Computed values

Task: estimate the MACE-MPA-0 (machine-learned potential) result for Pd3S (No. 63).
Answer: volume 16.0 Å³ per atom

Q: What does DFT (PBEsol) give for MnSn6 (No. 63) (at 1 gigapascals)?
A: The volume is 23.7 Å³ per atom.